Calculated properties

GaF3(01-12) with one added GaF3 unit, ligand transfer F* + Hhfac → hfac* + HF, which hands hfac to the added Ga atom (originally bonded to 6 F), 2.01 nm² cell by r2SCAN+rVV10 (remark: a surface atom is also pulled from its site) -> length of the new O-Ga bond in the product 1.90 Å